Calculated properties

crystal, space group, case, theory, result
CsAuSe₂, Cmcm, -, r2SCAN+rVV10, abs(CQ) for Au 282 MHz; highest nuclear quadrupole resonance frequency of gold 146 MHz
MgO, P63/mmc, holes, HSE06 + spin-orbit coupling, thermopower S with 1e+18 carriers/cm³ at room temperature 668 μV K⁻¹; thermopower S with 1e+19 carriers/cm³ at room temperature 470 μV K⁻¹; thermopower S with 1e+20 carriers/cm³ at room temperature 276 μV K⁻¹; thermopower S with 1e+21 carriers/cm³ at room temperature 116 μV K⁻¹